DFT results

* Rb2CaThO4 (space group P2/m), +3.6% biaxial strain in the (010) plane: r2SCAN meta-GGA strain energy 19.75 meV atom⁻¹, average in-plane stress (tensile positive) 4.498 GPa
* Ga4BAs5 (space group I-4m2), -2% uniaxial deformation along [100]: r2SCAN+D4 strain energy 3.762 meV atom⁻¹, uniaxial tensile stress (negative in compression) -2.975 GPa
* ordered Mg0.5Zn0.5Te (space group P-4m2), -1.2% uniaxial deformation along [001]: r2SCAN meta-GGA strain energy 0.524 meV atom⁻¹, uniaxial tensile stress (negative in compression) -0.425 GPa
* BAl2N3 (space group Cc), biaxial ε∥ = -2%, (100) plane: PET-MAD-S 1.6 (machine-learned potential) strain energy 13.54 meV atom⁻¹, average in-plane stress (tensile positive) -13.02 GPa
* SnAl2ZnO6 (space group P-3m1), biaxial ε∥ = +2.4%, (0001) plane: rev-vdW-DF2 strain energy 10.80 meV atom⁻¹, average in-plane stress (tensile positive) 5.819 GPa
* AlB2-type VB2, +3% uniaxial deformation along [0001]: MACE-MPA-0 (machine-learned potential) strain energy 9.225 meV atom⁻¹, uniaxial tensile stress (negative in compression) 12.20 GPa
* Al2PAs (space group R3m), +2.25% biaxial strain in the (0001) plane, other dimensions held: r2SCAN meta-GGA strain energy 13.52 meV atom⁻¹, average in-plane stress (tensile positive) 4.256 GPa
* tetragonal perovskite PbBaO3, biaxial ε∥ = +1%, (100) plane: r2SCAN+rVV10 strain energy 2.052 meV atom⁻¹, average in-plane stress (tensile positive) 2.072 GPa